First-principles data

Formula; Symmetry; Case; Theory; Remark; Result
bare (111) surface of cubic bixbyite In2O3; -; "Cl atom (in Cl3Si; bonded to Si; Cl-Si 2.10 Å) of reacted SiCl4 (split into Cl3Si (on O) and Cl (on In)), surface coverage 0.56 nm⁻²"; PBEsol ΔSCF on r2SCAN+rVV10 geometries; "its lab check passed, but had no case like this; other products may be lower"; BE(Cl 2p3/2) relative to E_vac of the surface prior to adsorption (single-line experimental calibration) 205.70 eV
adsorbate-free Nb(110); -; "Cl atom (in Cl4Mo; bonded to Mo, and to 3 Nb of the surface; one of 4 alike) of the adsorbed product of the step MoCl5 → MoCl4* + Cl*, surface coverage 0.81 nm⁻²"; RPBE ΔSCF on r2SCAN+rVV10 geometries; "its lab check passed, but had no case like this; the product may have lower forms"; Cl 2p3/2 BE (vs. E_F, one-point calibration to experiment) 200.00 eV
S-doped 4H-SiC (P6₃mc, 1.56% of C sites substituted, 7.6×10²⁰ cm⁻³); -; neutral dopants in a periodic cell, on a hexagonal site adjacent to 4 Si, pure-host r2SCAN lattice, site symmetry m, spin-orbit coupling excluded; r2SCAN meta-GGA; "not checked against measurements; another form is close in energy, and other methods may prefer it; one dopant per cell can't show mixed charge states"; number of free charge carriers in the host bands per impurity atom 0.00
Si; Fd-3m; Ru on Si's site at the 90° Shockley partial, Burgers vector 1/6⟨112⟩, line along ⟨110⟩, glide plane (111), core structure: glide set, with the double-period reconstruction, one defect per 15.4 Å of line; r2SCAN meta-GGA; -; "shortest bond length of Ru at the dislocation core in the -1 charge state 2.25 Å; q_Löwdin(Ru) at the dislocation core, defect charge q = -1 0.15 e; Hirshfeld moment on the Ru atom at the dislocation core (q = -1) 0.44 μB; distance from the dislocation core center to the most stable site, q = -1 0.1 Å; excess Voronoi volume of its most stable site in the clean dislocation core, for charge state -1 2.3 %"
α-cristobalite SiO2(101) slab bearing 4.9 single silanols (≡Si-OH) per square nanometer of surface; -; band of the O-H stretch of hydrogen-bonded OH bonded to Si (one mode per cell) at the reacting site before the step O-Ru(C5H5)* + HCOOH → O-Ru(O2CH)* + CpH (earlier: RuCp2 binds at O-H and loses Cp as CpH), in-plane cell area of 1.6 nm²; rev-vdW-DF2; -; average length of the bonds undergoing the stretching vibration 0.990 Å
the gas-phase protolysis MoH2Cp2 + HBr → MoHCp2Br + H2; -; -; PW6B95-D3(BJ)//ωB97X-D3(BJ); the same calculation in ωB97M-V missed its lab check on transition metals' reaction enthalpies; Δ_rH(298 K) -73.1 kJ mol⁻¹
h-BN; P6_3/mmc, no. 194; Si_B–O_N, at the measured lattice, charge +1, spin 1/2, about Cs symmetry, nucleus: N with 2 B at 1.43 to 1.44 Å and 1 Si at 1.68 Å, 1.68 Å from the atom with the most spin, mean of 2 alike; r2SCAN on HSE06 geometries; -; "quadrupolar coupling constant C_Q for nitrogen-14 -1.30 MHz; Voronoi spin population of the atom 0.064 electrons"
zinc blende Al0.67Sc0.33N with Zn on 4.17% of the cation sites and Si on 4.17% of the cation sites; -; stress-free, one quasi-random Al28Sc16Si2Zn2N48 cell; r2SCAN+rVV10; -; volume per cation site 23.22 Å^3
cubic InP; F-43m, no. 216; Ta_In, minimum-energy configuration at every charge state; r2SCAN meta-GGA; -; "E(+1/0) - E_VBM 0.71 eV; shift per unit pressure of the (+1/0) defect level measured from the valence band edge, E_T − E_V -10 meV/GPa; pressure dependence of the (+1/0) level depth below E_C, d(E_C − E_T)/dP 96 meV/GPa"
MoO2Cl2* → MoOCl2* + O* over Si-terminated Mo3Si(110) in the presence of 7.4 CH3 per nm²; -; in-plane cell area 1.35 nm²; harmonic transition-state theory on optB88-vdW//rev-vdW-DF2; "the same calculation in rev-vdW-DF2 missed its lab check on clean surfaces' barriers; the layer has a lower arrangement that the search missed; the barrier may be far too high, as the path may not begin at the reactant's lowest pose; the layer rearranges into a higher form than its reference, and a lower one may exist; the barrier may be far too high, as the top wasn't joined to the reactant; no saddle, as the path falls straight to the products; may be too fast, as any rise to the separated fragments isn't counted"; base-10 logarithm of the reaction probability per incident gas molecule at 300 °C, if not blocked by the layer -2.5
N diffusion along the coincidence interface of Cu(111) with Ta-terminated trigonal Ta2N(0001); -; lattices matched 13:9 by surface cells, in-plane rotation 13.9°, Ta2N lattice strained to fit by -1.2% and -1.2%; RPBE; "the same calculation in r2SCAN missed its lab check; an idealized interface"; energy of N in the substitutional position above its ground-state configuration there 0.31 eV
AlHCl–H bond-breaking step AlH2Cl* → AlHCl* + H* on Al-terminated D023-ZrAl3(110); -; -; harmonic transition-state theory on optB88-vdW//rev-vdW-DF2; the same calculation in rev-vdW-DF2 missed its lab check on barriers; "log10(k_1/s⁻¹), forward step, T = 200 °C 9.9; log10(k_1/s⁻¹), forward step, T = 300 °C 10.5; log10(k_1/s⁻¹), forward step, T = 400 °C 11.0; common logarithm of the rate constant of the back reaction in s⁻¹ per site, at 300 °C and unit coverages 11.9; log10 of the reaction probability per gas-surface collision at 300 °C 0.0"